Calculated properties

Within DFT (r2SCAN), LaPt2Ge2 (space group P21/c) is found to have a D(EF) with spin-orbit interaction of 0.38 per eV per atom.